Calculated properties

We ran r2SCAN+rVV10 with HSE06 band edges on the LiCl(100)/Cs2PtCl6(100) interface and found that its valence band offset (LiCl relative to Cs<sub>2</sub>PtCl<sub>6</sub>) is -1.08 eV and its conduction band offset (LiCl relative to Cs<sub>2</sub>PtCl<sub>6</sub>) is 3.66 eV.

We ran r2SCAN+rVV10 with HSE06 band edges on Fm-3m CaS(100) on P21/c La2SiO5(10-1) and found that its valence band offset (CaS relative to La<sub>2</sub>SiO<sub>5</sub>) is 1.75 eV and its conduction band offset (CaS relative to La<sub>2</sub>SiO<sub>5</sub>) is -1.09 eV.

When the NaBr(100)/CsPbF<sub>3</sub>(100) interface is calculated with r2SCAN+rVV10, the work of interfacial separation is 0.366 J/m2, the smallest cross-interface atomic separation is 2.24 Å and the dipole potential step across the interface is 1.79 eV.

When the HfC(100)/HfB<sub>2</sub>(0001) interface, fit 3 is calculated with r2SCAN+rVV10, the work of interfacial separation is 3.43 J/m2, the smallest cross-interface atomic separation is 2.39 Å and the ΔΦ (HfC relative to HfB<sub>2</sub>) is -0.698 eV.

We ran r2SCAN+rVV10 with HSE06 band edges on hexagonal BN(0001)/cubic GeTe(111), fit 2 and found that its valence band offset (BN relative to GeTe) is -1.99 eV and its conduction band offset (BN relative to GeTe) is 3.25 eV.

We ran r2SCAN+rVV10 with HSE06 band edges on a TbZn(110)/BP(110) stack (remark: this method failed a lab check: a barrier's change between two metals on one substrate; 4f levels left out) and found that its Schottky barrier height for electrons is 1.31 eV and its Schottky barrier height for holes is 0.637 eV.

When Ta<sub>3</sub>HfN<sub>6</sub> (20-1) (No. 11) is calculated with DFT (r2SCAN), the WF is 4.0 eV.

When the KTaO<sub>3</sub>(110)/tetragonal BaTiO<sub>3</sub>(110) interface, fit 2 is calculated with r2SCAN+rVV10, the work of interfacial separation is 2.98 J/m2, the smallest cross-interface atomic separation is 1.99 Å and the dipole potential step across the interface is 0.694 eV.

We ran DFT (r2SCAN) on VTiC<sub>2</sub> (No. 166) and found that its G is 217 GPa and its Young's modulus of elasticity is 522 GPa.

We ran DFT (r2SCAN) on the (310) surface of PbGe15O32 (Cmmm) (remark: may be polar) and found that its surface energy per unit area is 1.3 J/m2.

We ran DFT (r2SCAN) on Ti<sub>4</sub>Pb<sub>4</sub>SrBa<sub>7</sub>O<sub>24</sub> (No. 166) and found that its density ρ is 7.25 g/cm3, its E<sub>compound</sub> − E<sub>competing</sub> phases is 28 meV atom⁻¹ and its cohesive energy is 5.50 eV per atom.

When the Cr<sub>3</sub>C<sub>2</sub>(100)/SrHfO<sub>3</sub>(010) interface is calculated with r2SCAN+rVV10 (remark: this method failed a lab check: work of separation), the work of interfacial separation is 2.26 J/m2.